Calculated properties

* In3ZnPd4 (P4/mmm): r2SCAN bare plasma frequency ωpl 7.10 eV, vF,rms 9.83 ×10⁵ m/s, resistivity–mean free path product (ρλ) 9.83 ×10⁻¹⁶ Ω m², smallest principal plasma frequency 6.43 eV, Drude plasma energy (maximum over directions) 7.41 eV, figure of merit ρλ along the optimal transport axis 8.95 ×10⁻¹⁶ Ω m²
* Pt3Ca2Sr2 (R-3m): r2SCAN bare plasma frequency ωpl 2.26 eV, vF,rms 4.09 ×10⁵ m/s, resistivity–mean free path product (ρλ) 41.9 ×10⁻¹⁶ Ω m², smallest principal plasma frequency 2.23 eV, Drude plasma energy (maximum over directions) 2.32 eV, figure of merit ρλ along the optimal transport axis 40.9 ×10⁻¹⁶ Ω m²
* Ag4RuLa5 (P4/mmm): r2SCAN bare plasma frequency ωpl 3.50 eV, vF,rms 3.98 ×10⁵ m/s, resistivity–mean free path product (ρλ) 17.1 ×10⁻¹⁶ Ω m², smallest principal plasma frequency 2.72 eV, Drude plasma energy (maximum over directions) 3.83 eV, figure of merit ρλ along the optimal transport axis 14.3 ×10⁻¹⁶ Ω m²
* Y3Pd8In (R3m): r2SCAN bare plasma frequency ωpl 2.99 eV, vF,rms 3.13 ×10⁵ m/s, resistivity–mean free path product (ρλ) 19.0 ×10⁻¹⁶ Ω m², smallest principal plasma frequency 2.60 eV, Drude plasma energy (maximum over directions) 3.17 eV, figure of merit ρλ along the optimal transport axis 17.1 ×10⁻¹⁶ Ω m²
* In2ZrLa (Pmmm): r2SCAN bare plasma frequency ωpl 3.63 eV, vF,rms 4.84 ×10⁵ m/s, resistivity–mean free path product (ρλ) 20.5 ×10⁻¹⁶ Ω m², smallest principal plasma frequency 2.99 eV, Drude plasma energy (maximum over directions) 4.35 eV, figure of merit ρλ along the optimal transport axis 14.8 ×10⁻¹⁶ Ω m²
* hcp Pd (P6_3/mmc): r2SCAN bare plasma frequency ωpl 6.60 eV, vF,rms 4.25 ×10⁵ m/s, resistivity–mean free path product (ρλ) 6.07 ×10⁻¹⁶ Ω m², smallest principal plasma frequency 6.53 eV, Drude plasma energy (maximum over directions) 6.73 eV, figure of merit ρλ along the optimal transport axis 5.96 ×10⁻¹⁶ Ω m²; vs measured: Pd (Fm-3m): plasma energy 5.67 eV (from infrared Drude fit, optical)
* Pt5La3Si (Imma): r2SCAN bare plasma frequency ωpl 2.53 eV, vF,rms 3.23 ×10⁵ m/s, resistivity–mean free path product (ρλ) 27.8 ×10⁻¹⁶ Ω m², smallest principal plasma frequency 2.20 eV, Drude plasma energy (maximum over directions) 2.97 eV, figure of merit ρλ along the optimal transport axis 22.5 ×10⁻¹⁶ Ω m²
* PtZr2Hf (P4/mmm): r2SCAN bare plasma frequency ωpl 4.13 eV, vF,rms 3.81 ×10⁵ m/s, resistivity–mean free path product (ρλ) 11.9 ×10⁻¹⁶ Ω m², smallest principal plasma frequency 3.30 eV, Drude plasma energy (maximum over directions) 4.49 eV, figure of merit ρλ along the optimal transport axis 10.2 ×10⁻¹⁶ Ω m²